{"formula": "otherwise uncovered (110) surface of GaAs", "case": "reaction H* + H* → H2(g) (recombinative desorption) at two bonded surface atoms (Ga-H and N-H), lateral cell area of 1.35 nm²", "xc": "transition-state theory on RPBE//r2SCAN+rVV10", "remark": "r2SCAN+rVV10 missed its lab check on barriers", "log10(k/s⁻¹) at 400 °C": -0.4, "log10(k/s⁻¹) at 550 °C": 2.1, "log10(k/s⁻¹) at 700 °C": 3.9}
{"formula": "amorphous Ga2O3", "case": "O atom (bonded to 3 Ga at 1.90 to 1.93 Å), defect-free, quenched sample 6", "xc": "LAK on r2SCAN geometries", "remark": "such values missed their lab check; a learned potential made the glass", "¹⁷O quadrupole coupling constant (C_Q) [MHz]": 4.60}
{"formula": "elementary step HCOOH* → COOH* + H* on F-covered Mo(321) with 10.8 preadsorbed F atoms per nm²", "case": "lateral cell area: 1.11 nm²", "xc": "r2SCAN+rVV10//rev-vdW-DF2", "remark": "the same calculation in rev-vdW-DF2 missed its lab check on clean surfaces' barriers; any barrier to entering the layer is left out", "transition-state energy relative to the gas-phase reactant [eV]": -0.24}
{"formula": "a-Al₂O₃-coated a-InGaZnO₄", "case": "O atom (bonded to 1 H at 0.96 Å, 1 Ga at 2.17 Å, 1 Zn at 2.19 Å and 1 In at 2.28 Å; bonded to the added H; 1.0 Å into the amorphous InGaZnO4 from the interface) at an O vacancy with added H and F (charge +2; 0.1 Å into the amorphous Al2O3 from the interface) in a stack", "xc": "r2SCAN ΔSCF on HSE06 geometries", "remark": "atoms' shifts narrowly missed their lab check; one small model of the interface; includes a wider rearrangement of the stack", "O 1s chemical shift relative to the same atom in the absence of the defect [eV]": 2.41}
{"formula": "non-crystalline In-Zn oxide of metal composition In:Zn = 1:1", "case": "O atom (neighbours Zn at 1.95 Å (which has 4 O), In at 2.07 Å (5 O), In at 2.14 Å (6 O), In at 2.25 Å (5 O); 2.55 Å from the defect) at an O vacancy (charge 0; the missing O was bonded to 3 In and 1 Zn; nearest metals Zn at 1.6 Å, In at 2.0 Å, In at 2.0 Å, In at 2.9 Å and In at 3.1 Å), broadened by 1 eV, energy scale aligned to the experimental peak of ZnO", "xc": "LAK with a full core hole on r2SCAN geometries", "remark": "such values missed their lab check; a learned potential made the glass", "O K-edge NEXAFS peak position (5th of 5) [eV]": 547.2}
{"formula": "reaction Ru(cymene)(chd)* → Ru(cymene)* + chd* on Ru(0001) precovered with 7.5 O per nm²", "case": "1.59 nm² cell, chd: 1,3-cyclohexadiene, cymene: p-cymene", "xc": "RPBE//rev-vdW-DF2", "remark": "includes a transfer of charge that depends on the cell, and is probably overstated; the path may rise further; only an estimate, as no saddle converged", "activation energy from the adsorbed reactant [eV]": 1.39}
{"formula": "hydroxylated α-cristobalite SiO₂(101) (single silanols, 4.9 OH/nm²)", "case": "band of the bend of OH bonded to Si (mixed with the Si-O stretch of OH bonded to Si; motion of the slab's own bonds; the higher in wavenumber of 2 such; one mode per cell) at the reacting site before the step O-SiMe3* + [AlMe2(OiPr)]2 → O-Al2Me3(OiPr)2* + SiMe4 (earlier: SiMe3(NMe2) binds at O-H and loses NMe2 as HNMe2), A_cell = 1.6 nm²", "xc": "PBEsol", "remark": "not checked against measurements", "out-of-plane IR intensity per cell [km/mol]": 12}
{"formula": "the gas-phase oxidative addition Mo(C6H6)(CO)2 + SiH2Cl2 → MoH(SiHCl2)(C6H6)(CO)2", "xc": "PW6B95-D3(BJ)//ωB97X-D3(BJ)", "remark": "the same calculation in ωB97M-V missed its lab check on transition metals' reaction enthalpies; the bond is only partly broken in the product", "heat of reaction ΔH at 298 K [kJ mol⁻¹]": -164.2}
{"formula": "pristine m-HfO₂(1̄11) surface", "case": "band of the Mo-O stretch of O bonded to Hf and Mo (one mode per cell) at the reacting site after the step MoCl5 → MoCl4* + Cl*, A_cell = 1.3 nm²", "xc": "r2SCAN+rVV10", "remark": "not checked against measurements; the product may have lower forms", "out-of-plane IR intensity per cell [km/mol]": 57}
{"formula": "gas-phase reaction SiH₂Cl₂ + HBr → SiHBrCl₂ + H₂", "xc": "transition-state theory with Eckart tunneling on PW6B95-D3(BJ)//ωB97X-D3(BJ)", "remark": "the same calculation in ωB97M-V missed its lab check on rates", "log10(k∞/cm³ molecule⁻¹ s⁻¹) at 100 °C": -33.0, "log10(k∞/cm³ molecule⁻¹ s⁻¹) at 200 °C": -28.7, "log10(k∞/cm³ molecule⁻¹ s⁻¹) at 300 °C": -25.9, "log10(k∞/cm³ molecule⁻¹ s⁻¹) at 400 °C": -23.8}
{"formula": "Mg on W's site in amorphous W64B20N16", "case": "mean over sites", "xc": "r²SCAN", "remark": "a learned potential made the glass", "Bader charge of Mg [e]": 1.62, "Bader atomic volume of Mg [Å3]": 4.7, "on-site magnetic moment of Mg [Bohr magnetons]": 0, "nearest-neighbour distance from Mg [Å]": 2.11}
{"formula": "ZrAl3", "sg": "I4/mmm", "case": "D023 structure, in shear on (001) along [110], other stresses relaxed", "xc": "r²SCAN", "elastic strain energy per atom at a shear strain of 1.4% [meV per atom]": 1.0, "elastic strain energy per atom at a shear strain of 3.5% [meV per atom]": 6.1, "elastic strain energy per atom at a shear strain of 7% [meV per atom]": 24.0, "elastic strain energy per atom at a shear strain of 10.5% [meV per atom]": 52.9, "elastic strain energy per atom at a shear strain of 14% [meV per atom]": 91.3, "elastic strain energy per atom at a shear strain of 17.5% [meV per atom]": 137.7}